DFT results

1. Pt3Ru on amorphous ZrO2: DFT-r2SCAN (remark: a learned potential made the glass; this method failed a lab check: effective work function on HfO₂) effective work function 4.908 eV
2. HoHg (110)/SiC (110) [F-43m] interface: r2SCAN+rVV10 (remark: this method failed a lab check: work of separation) work of separation 2.85 J/m²
3. I4/mcm W5Si3(100) on Pcca BiGaO3(100): r2SCAN+rVV10 (remark: this method failed a lab check: work of separation) work of separation 1.90 J/m²
4. CaSi/Ga2AsP (110) interface: DFT-r2SCAN interface energy -0.15 J/m²